Calculated properties

At the r²SCAN level, Cr3P2O8 [P21/c] shows a highest spin moment of any atom of 3.740 Bohr magnetons.